Simulation summary

At the RPBE level, Si diffusion along the Σ3 (111)[1-10] symmetric tilt grain boundary in bcc Mo (remark: the same calculation in r2SCAN missed its lab check) shows a migration barrier of the Si interstitial or interstitialcy (along [1-10]) of 1.68 eV and a migration barrier of the Si interstitial or interstitialcy (along [11-2]) of 1.68 eV.